Simulation summary

crystal	symmetry	case	functional	volume [Å³ per atom]
Ga4AlAs4Sb	Imm2, no. 44	-3.6% strain applied along the [001] axis	PBE+D4	23.6